We ran r²SCAN on intermetallic Mg3Ru in Pmmn and found that its nearest neighbours (Mg–Ru) is 2.77 Å and its nearest neighbours (Mg–Mg) is 2.83 Å.